- trigonal Al2InPSb2 (P3m1, trigonal): PET-MAD-S 1.6 (machine-learned potential) Voigt–Reuss–Hill shear modulus 27.11 GPa, E_VRH 69.89 GPa, elastic constant C11 90.69 GPa, elastic constant C12 36.12 GPa, elastic constant C13 32.75 GPa, elastic constant C33 113.7 GPa
- tetragonal Zr4ScN5 (I4/m, tetragonal): PET-MAD-S 1.6 (machine-learned potential) Voigt–Reuss–Hill shear modulus 143.6 GPa, E_VRH 352.9 GPa, elastic constant C11 451.8 GPa, elastic constant C12 113.8 GPa, elastic constant C13 83.64 GPa, elastic constant C33 484.5 GPa
- Ba2CaRuO6 (Fm-3m): SevenNet-0 (machine-learned potential) (remark: not the ground state) Voigt–Reuss–Hill shear modulus 48.83 GPa, E_VRH 126.2 GPa, elastic constant C11 183.4 GPa, elastic constant C12 60.02 GPa, elastic constant C44 41.74 GPa, νH 0.292
- Zr8Bi (I4/mmm): SevenNet-l3i5 (machine-learned potential) Voigt–Reuss–Hill shear modulus 14.47 GPa, E_VRH 40.93 GPa, elastic constant C11 106.6 GPa, elastic constant C12 86.76 GPa, elastic constant C13 69.99 GPa, elastic constant C33 78.24 GPa
- cubic TiMg6O8 (Fm-3m, cubic): PBEsol Voigt–Reuss–Hill shear modulus 101.8 GPa, E_VRH 246.0 GPa, elastic constant C11 248.5 GPa, elastic constant C12 86.43 GPa
- cubic InRhNbLi (F-43m, cubic): HSE06 Voigt–Reuss–Hill shear modulus 74.15 GPa, E_VRH 191.9 GPa, elastic constant C11 224.3 GPa, elastic constant C12 120.7 GPa, elastic constant C44 94.28 GPa, νH 0.294
- monoclinic Pd3IrGe2Si2 (Pm, monoclinic): PET-OMAD-S (machine-learned potential) Voigt–Reuss–Hill shear modulus 59.37 GPa, E_VRH 158.6 GPa, νH 0.335
- triclinic CdLiAgSiSe3S (P1, triclinic): PET-OMAD-S+D3(BJ) (machine-learned potential) Voigt–Reuss–Hill shear modulus 15.10 GPa, E_VRH 41.26 GPa, Γ-point frequency of the computational cell's topmost phonon branch 490.3 1/cm, ΔH_mix relative to AgLiCdSiS4 (I-4) and AgLiCdSiSe4 (I-4) 0.789 meV/atom, νH 0.366, aggregate compressional wave velocity VP 3.827 km s⁻¹
- CoPt2Cu (P4/mmm): EAM (force field) Voigt–Reuss–Hill shear modulus 59.68 GPa, E_VRH 163.8 GPa, elastic constant C11 311.5 GPa, elastic constant C12 147.7 GPa, elastic constant C13 193.1 GPa, elastic constant C33 239.4 GPa
- cubic SrBaNaO6I (F-43m, cubic): MACE-MPA-0 (machine-learned potential) Voigt–Reuss–Hill shear modulus 45.10 GPa, E_VRH 113.4 GPa, Γ-point frequency of the computational cell's topmost phonon branch 683.4 1/cm, νH 0.257, aggregate compressional wave velocity VP 5.065 km s⁻¹, transverse wave speed cT in a polycrystalline solid 2.897 km s⁻¹
- monoclinic Al5InAs6 (Pm, monoclinic): PET-MAD-S 1.6 (machine-learned potential) Voigt–Reuss–Hill shear modulus 36.74 GPa, E_VRH 92.84 GPa, Γ-point frequency of the computational cell's topmost phonon branch 377.4 1/cm, νH 0.264, Vickers hardness (empirical model) 5.548 GPa, aggregate compressional wave velocity VP 5.300 km s⁻¹
- orthorhombic Co3PtSi2 (Pmc2_1, orthorhombic): MACE-MPA-0 (machine-learned potential) Voigt–Reuss–Hill shear modulus 79.19 GPa, E_VRH 213.7 GPa, Γ-point frequency of the computational cell's topmost phonon branch 390.1 1/cm, νH 0.349, aggregate compressional wave velocity VP 5.812 km s⁻¹, transverse wave speed cT in a polycrystalline solid 2.799 km s⁻¹
- CrSbSe (P213): PET-OMat-S (machine-learned potential) Voigt–Reuss–Hill shear modulus 39.28 GPa, E_VRH 99.28 GPa, elastic constant C11 136.8 GPa, elastic constant C12 36.68 GPa, elastic constant C44 33.36 GPa, νH 0.264
- orthorhombic PdBaSe2 (Cmcm, orthorhombic): optPBE-vdW Voigt–Reuss–Hill shear modulus 16.55 GPa, E_VRH 43.28 GPa, Γ-point frequency of the computational cell's topmost phonon branch 243.3 1/cm, νH 0.307, aggregate compressional wave velocity VP 3.228 km s⁻¹, transverse wave speed cT in a polycrystalline solid 1.702 km s⁻¹
- rhombohedral MoTi4C5 (R-3m, rhombohedral): SevenNet-0 (machine-learned potential) Voigt–Reuss–Hill shear modulus 129.9 GPa, E_VRH 336.7 GPa, elastic constant C11 439.5 GPa, elastic constant C12 178.6 GPa, elastic constant C13 205.6 GPa, elastic constant C33 420.2 GPa
- tetragonal CdCu2SiS4 (I-42m, tetragonal): PET-MAD-S 1.6 (machine-learned potential) Voigt–Reuss–Hill shear modulus 26.85 GPa, E_VRH 72.01 GPa, elastic constant C11 101.3 GPa, elastic constant C12 69.43 GPa, elastic constant C13 63.29 GPa, elastic constant C33 87.77 GPa
- tetragonal ZnCd4S5 (I-4, tetragonal): Stillinger-Weber (force field) Voigt–Reuss–Hill shear modulus 37.93 GPa, E_VRH 94.78 GPa, elastic constant C11 110.2 GPa, elastic constant C12 38.52 GPa, elastic constant C13 41.26 GPa, elastic constant C33 105.0 GPa
- AgPd5Al (P1): EAM (force field) Voigt–Reuss–Hill shear modulus 40.99 GPa, E_VRH 113.1 GPa, Γ-point frequency of the computational cell's topmost phonon branch 273.3 1/cm, ΔH_mix relative to Ag6Al (R-3) and Pd6Al (R-3) 25.58 meV/atom, νH 0.380, aggregate compressional wave velocity VP 4.515 km s⁻¹
- tetragonal Al2PBi (I-42d, tetragonal): PET-MAD-S 1.6 (machine-learned potential) Voigt–Reuss–Hill shear modulus 33.62 GPa, E_VRH 84.94 GPa, elastic constant C11 91.06 GPa, elastic constant C12 44.34 GPa, elastic constant C13 44.65 GPa, elastic constant C33 88.21 GPa
- tetragonal Mo4WTi5Ta2 (I4/mmm, tetragonal): EAM (force field) Voigt–Reuss–Hill shear modulus 77.22 GPa, E_VRH 203.7 GPa, Γ-point frequency of the computational cell's topmost phonon branch 299.6 1/cm, νH 0.319, aggregate compressional wave velocity VP 5.482 km s⁻¹, transverse wave speed cT in a polycrystalline solid 2.826 km s⁻¹
- monoclinic Zn4Au2Mg3 (C2/m, monoclinic): PET-MAD-S 1.6 (machine-learned potential) Voigt–Reuss–Hill shear modulus 25.88 GPa, E_VRH 69.42 GPa, νH 0.341, aggregate compressional wave velocity VP 3.748 km s⁻¹, transverse wave speed cT in a polycrystalline solid 1.841 km s⁻¹, Debye temperature from elastic constants 236.7 K
- monoclinic Cu8Ba4TeSe7 (Pm, monoclinic): MACE-MPA-0 (machine-learned potential) Voigt–Reuss–Hill shear modulus 22.34 GPa, E_VRH 58.52 GPa, Γ-point frequency of the computational cell's topmost phonon branch 177.4 1/cm, ΔH_mix relative to BaCu2Te2 (Pnma) and BaCu2Se2 (Pnma) 11.29 meV/atom, νH 0.310, aggregate compressional wave velocity VP 3.595 km s⁻¹
- tetragonal AuCuRu4Sc6 (I4/mmm, tetragonal): SevenNet-0 (machine-learned potential) Voigt–Reuss–Hill shear modulus 29.78 GPa, E_VRH 83.15 GPa, Γ-point frequency of the computational cell's topmost phonon branch 239.6 1/cm, ΔH_mix relative to Sc3Ru2Au (P4/mmm) and Sc3Ru2Cu (P4/mmm) 1.402 meV/atom, νH 0.396, aggregate compressional wave velocity VP 4.823 km s⁻¹
- monoclinic AlGa2In2As3Sb2 (Cm, monoclinic): MACE-MPA-0+D3(BJ) (machine-learned potential) Voigt–Reuss–Hill shear modulus 22.48 GPa, E_VRH 59.58 GPa, Γ-point frequency of the computational cell's topmost phonon branch 334.6 1/cm, ΔH_mix relative to Ga4AlAs3Sb2 (R3m) and In4AlAs3Sb2 (R3m) 4.996 meV/atom, νH 0.325, Vickers hardness (empirical model) 3.394 GPa
- cubic Pb3HgTe4 (Pm-3m, cubic): LDA Voigt–Reuss–Hill shear modulus 23.02 GPa, E_VRH 60.45 GPa, Γ-point frequency of the computational cell's topmost phonon branch 110.4 1/cm, transverse wave speed cT in a polycrystalline solid 1.607 km s⁻¹, Debye temperature from elastic constants 170.3 K
- TiCuNi4 (R3m): SevenNet-l3i5 (machine-learned potential) Voigt–Reuss–Hill shear modulus 75.37 GPa, E_VRH 202.9 GPa, Γ-point frequency of the computational cell's topmost phonon branch 426.0 1/cm, ΔH_mix relative to TiCu5 (F-43m) and TiNi5 (F-43m) 12.93 meV/atom, νH 0.346, aggregate compressional wave velocity VP 6.335 km s⁻¹
- tetragonal W5Ta4 (I4/mmm, tetragonal): PET-OMat-S (machine-learned potential) Voigt–Reuss–Hill shear modulus 80.90 GPa, E_VRH 218.2 GPa, elastic constant C11 355.4 GPa, elastic constant C12 183.5 GPa, elastic constant C13 179.2 GPa, elastic constant C33 366.9 GPa
- Ag7Au2Cu (Pm): PET-OMat-S (machine-learned potential) Voigt–Reuss–Hill shear modulus 20.23 GPa, E_VRH 56.75 GPa, Γ-point frequency of the computational cell's topmost phonon branch 172.1 1/cm, νH 0.403, aggregate compressional wave velocity VP 3.263 km s⁻¹, transverse wave speed cT in a polycrystalline solid 1.318 km s⁻¹
- orthorhombic SnGa4Mg2GeN8 (Amm2, orthorhombic): PET-OMat-S (machine-learned potential) Voigt–Reuss–Hill shear modulus 83.67 GPa, E_VRH 209.4 GPa, Γ-point frequency of the computational cell's topmost phonon branch 689.1 1/cm, νH 0.251, aggregate compressional wave velocity VP 6.944 km s⁻¹, transverse wave speed cT in a polycrystalline solid 4.003 km s⁻¹
- tetragonal NiFeCaAs2 (I-4m2, tetragonal): PET-OMat-S (machine-learned potential) (remark: not the ground state) Voigt–Reuss–Hill shear modulus 40.00 GPa, E_VRH 100.9 GPa, elastic constant C11 151.5 GPa, elastic constant C12 20.93 GPa, elastic constant C13 50.89 GPa, elastic constant C33 91.98 GPa
- TaNb3Zn12 (P-6m2): SevenNet-l3i5 (machine-learned potential) Voigt–Reuss–Hill shear modulus 10.47 GPa, E_VRH 30.18 GPa, elastic constant C11 100.2 GPa, elastic constant C12 96.50 GPa, elastic constant C13 58.17 GPa, elastic constant C33 141.8 GPa
- cubic TiS2 (Fd-3m): SG4 Voigt–Reuss–Hill shear modulus 31.92 GPa, E_VRH 79.37 GPa, elastic constant C11 82.59 GPa, elastic constant C12 36.01 GPa, elastic constant C44 39.42 GPa, νH 0.243